Computed values

CaRhGeSi2 (space group No. 107) by PET-OMat-S (machine-learned potential) => C44 38.12 GPa, Poisson's ratio (Hill) 0.376
Hg6SSe5 (space group No. 156) by PBEsol => C44 11.87 GPa, Poisson's ratio (Hill) 0.377, polycrystalline longitudinal sound velocity 2.981 km s⁻¹, isotropic aggregate V_S 1.326 km s⁻¹, elastic-constant Debye temperature T_D 146.3 K
La2AuSi3 (space group No. 187) by PET-OMat-S (machine-learned potential) => C44 53.15 GPa, Poisson's ratio (Hill) 0.293, polycrystalline longitudinal sound velocity 4.452 km s⁻¹, isotropic aggregate V_S 2.409 km s⁻¹, elastic-constant Debye temperature T_D 283.0 K
Mg2IrCu3 (space group No. 166) by SevenNet-0 (machine-learned potential) => C44 35.96 GPa, Poisson's ratio (Hill) 0.351, polycrystalline longitudinal sound velocity 4.655 km s⁻¹, isotropic aggregate V_S 2.227 km s⁻¹, elastic-constant Debye temperature T_D 303.1 K
CdGa2GeO6 (space group No. 164) by rVV10 => C44 30.08 GPa, Poisson's ratio (Hill) 0.309
NbMnPt2 (space group No. 139) by SevenNet-l3i5 (machine-learned potential) (remark: not the ground state) => C44 88.18 GPa, Poisson's ratio (Hill) 0.368, polycrystalline longitudinal sound velocity 4.348 km s⁻¹, isotropic aggregate V_S 1.986 km s⁻¹, elastic-constant Debye temperature T_D 267.5 K
MoCuAl2 (space group P4/mmm) by SevenNet-l3i5 (machine-learned potential) => C44 78.56 GPa, Poisson's ratio (Hill) 0.370, polycrystalline longitudinal sound velocity 6.167 km s⁻¹, isotropic aggregate V_S 2.805 km s⁻¹, elastic-constant Debye temperature T_D 387.7 K
ordered GaTe0.5Se0.5 (space group No. 187) by PET-OMAD-S+D3(BJ) (machine-learned potential) => C44 16.00 GPa, Poisson's ratio (Hill) 0.248
lithium indium telluride (space group No. 164) by LDA => C44 12.18 GPa, Poisson's ratio (Hill) 0.326, polycrystalline longitudinal sound velocity 3.120 km s⁻¹, isotropic aggregate V_S 1.585 km s⁻¹, elastic-constant Debye temperature T_D 179.8 K
AgAlSnS4 (space group No. 82) by PET-OMat-S+D3(BJ) (machine-learned potential) => C44 22.82 GPa, Poisson's ratio (Hill) 0.310, polycrystalline longitudinal sound velocity 3.792 km s⁻¹, isotropic aggregate V_S 1.990 km s⁻¹, elastic-constant Debye temperature T_D 232.5 K
Ba3As2P (space group No. 189) by PET-OMAD-S+D3(BJ) (machine-learned potential) => C44 27.19 GPa, Poisson's ratio (Hill) 0.300, polycrystalline longitudinal sound velocity 3.523 km s⁻¹, isotropic aggregate V_S 1.883 km s⁻¹, elastic-constant Debye temperature T_D 196.6 K
ScHfRhZn (space group P4mm) by PBEsol => C44 61.22 GPa, unscreened plasma energy averaged over polarisation directions 4.345 eV, in-plane Drude plasma frequency 4.618 eV, ω_p ∥ c 3.738 eV, direction-averaged resistivity scaling figure of merit (ρ_0λ) 10.96 10⁻¹⁶ Ω m², bulk resistivity × MFP, basal plane 9.786 10⁻¹⁶ Ω m²
Ti4CuC2Sb (space group No. 187) by PET-OMat-S (machine-learned potential) (remark: doubtful: the cell is unstable against strain in DFT) => C44 50.22 GPa, Poisson's ratio (Hill) 0.309, polycrystalline longitudinal sound velocity 5.944 km s⁻¹, isotropic aggregate V_S 3.126 km s⁻¹, elastic-constant Debye temperature T_D 431.1 K
KNaLiAs (space group R3m) by PBEsol => C44 6.48 GPa, Poisson's ratio (Hill) 0.223, polycrystalline longitudinal sound velocity 3.815 km s⁻¹, isotropic aggregate V_S 2.278 km s⁻¹, elastic-constant Debye temperature T_D 248.3 K
Cd2La2Sb2N (space group No. 139) by PET-OMAD-S (machine-learned potential) => C44 3.32 GPa, Poisson's ratio (Hill) 0.394, polycrystalline longitudinal sound velocity 3.372 km s⁻¹, isotropic aggregate V_S 1.412 km s⁻¹, elastic-constant Debye temperature T_D 163.1 K
ordered BeS0.5Se0.5 (space group No. 122) by PET-OMAD-S+D3(BJ) (machine-learned potential) => C44 75.53 GPa, Poisson's ratio (Hill) 0.228, polycrystalline longitudinal sound velocity 6.843 km s⁻¹, isotropic aggregate V_S 4.064 km s⁻¹, elastic-constant Debye temperature T_D 543.2 K